Calculated properties

## Cs2HgSe (space group P4/mmm), P4/mmm order with 67% unlike pairs
DFT-PBEsol results
theoretical electronic band gap: 0.00 eV

## cubic Cr6Ni16Si7 (space group Fm-3m)
DFT-PBE results
maximum spin magnetic moment on a single atom: 0.000 μ_B